Within r2SCAN molecular dynamics, the recoil ejection of HfF5 from the surface of rearranged form of amorphous HfO2 with F, then modified (added HF: 1.7 per nm²) (kick along the outward normal to the group HfF5 as a whole with ligands that it shared with its neighbours, which has 1 Hf-O and 4 F-Hf bonds to the surface and whose Hf lies 1.84 Å below the highest atom, 1.19 nm² cell at 0 K, one trajectory after a recoil of 10.25 eV, the departing fragment being the kicked atoms with any ligands that hung on them, less any that have broken away) (remark: may be off, as the trajectory didn't conserve energy well; a learned potential made the glass) is found to have a kinetic energy associated with the fragment's normal velocity at 20.8 fs of 8.00 eV, a kinetic energy associated with the fragment's normal velocity at 43.3 fs of 5.28 eV, a kinetic energy associated with the fragment's normal velocity at 71.8 fs of 3.64 eV, a kinetic energy associated with the fragment's normal velocity at 103.3 fs of 3.20 eV, a kinetic energy associated with the fragment's normal velocity at 140.8 fs of 2.33 eV and a kinetic energy associated with the fragment's normal velocity at 184.3 fs of 1.56 eV.

The recoil ejection of WH from the surface of clean W(110) + 1.2 H/nm² (kick along the outward normal to the group WH as a whole with ligands that it shared with its neighbours, which has 10 W-W and 2 H-W bonds to the surface and whose W lies 1.10 Å below the highest atom, 0.85 nm² cell at 0 K, one trajectory after a recoil of 10.74 eV, the departing fragment being the kicked atoms with any ligands that hung on them, less any that have broken away) was studied in r2SCAN molecular dynamics, where its kinetic energy associated with the fragment's normal velocity at 16.19 fs equals 9.49 eV, its kinetic energy associated with the fragment's normal velocity at 33.79 fs equals 7.76 eV, its kinetic energy associated with the fragment's normal velocity at 51.39 fs equals 6.16 eV, its kinetic energy associated with the fragment's normal velocity at 73.39 fs equals 4.25 eV, its kinetic energy associated with the fragment's normal velocity at 99.39 fs equals 2.72 eV and its kinetic energy associated with the fragment's normal velocity at 131.92 fs equals 1.58 eV.

The recoil ejection of SiBr from the surface of Si(100)-(2×1), with one H on each dimer atom, then modified (H replaced by Br: 0.8 per nm²) (kick along the outward normal to the group SiBr as a whole, which has 3 Si-Si bonds to the surface and whose Si lies 2.08 Å below the highest atom, 1.18 nm² cell at 0 K, one trajectory after a recoil of 19.06 eV, the departing fragment being the kicked atoms with any ligands that hung on them, less any that have broken away) was studied in r2SCAN molecular dynamics, where its kinetic energy associated with the fragment's normal velocity at 9.02 fs equals 18.09 eV, its kinetic energy associated with the fragment's normal velocity at 18.4 fs equals 15.97 eV, its kinetic energy associated with the fragment's normal velocity at 28.01 fs equals 13.76 eV, its kinetic energy associated with the fragment's normal velocity at 37.96 fs equals 12.43 eV, its kinetic energy associated with the fragment's normal velocity at 50 fs equals 11.25 eV and its kinetic energy associated with the fragment's normal velocity at 60.77 fs equals 10.41 eV.